A (1 1 0)-oriented surface of LuPS₄ (lutetium thiophosphate) (P2₁/c, No. 14) (S termination above 2 S) was studied in r2SCAN+rVV10, where its Δz of surface S (positive away from the slab center) equals -0.39 Å.
Ti₂Co₆B (Fm3̄m, No. 225) was studied in DFT (r2SCAN), where its Co–B nearest-neighbor distance equals 1.91 Å and its Ti–Co nearest-neighbor distance equals 2.58 Å.